Calculated properties

Task: estimate the GGA-PBEsol result for As substituting for P in SrRh2P2 [I4/mmm] (1 in 10).
Answer: ΔE_sub 0.43 eV

Q: What does r²SCAN give for InAuY [P31m]?
A: The average DOS within approximately ±0.4 eV of the Fermi level is 0.397 states/eV per atom.

Q: What does GGA-PBEsol give for NbSc2Si2 [P4/mbm]?
A: The B0 is 124 GPa.

Task: estimate the TASK result for a (110) slab of Ga2Cs2As2O (thickness t ≈ 8 Å (ordered-cell indices), K substitution at the outermost Cs sites).
Answer: E_vac − E_VBM 3.38 eV